Calculated properties

At the HSE06 level, ordered In0.5Al0.25Ga0.25As0.75Sb0.25 (space group Pm) (remark: doubtful: it includes the strain energy of another functional's geometry) shows an enthalpy of mixing ΔH_mix from the Pm end members In2Ga2As3Sb and In2Al2As3Sb of -3.171 meV atom⁻¹.